r2SCAN+rVV10 run on orthorhombic MnBa₂Te₃ (Pnma, No. 62) finished: per-axis rms displacement of Ba atoms from equilibrium at 298 K = 0.117 Å, per-axis rms displacement of Mn atoms from equilibrium at 298 K = 0.118 Å, per-axis rms displacement of Te atoms from equilibrium at 298 K = 0.114 Å